Calculated properties

Substitutional Ba on the Zr site in monoclinic ZrO2 (charge -1, spin 1/2, about C1 symmetry) was studied in PBEsol on HSE06 geometries (remark: this charge is never the stable one), where its combined contribution of all barium atoms to the net spin magnetisation equals 0.03 electrons, its combined contribution of all oxygen atoms to the net spin magnetisation equals 0.99 electrons and its combined contribution of all zirconium atoms to the net spin magnetisation equals -0.01 electrons.